First-principles data

AlLiSiGeO6 (P2) by HSE06 → shortest Li–X distance (X in the first shell) 1.969 Å, d_max from Li to its first coordination shell 2.010 Å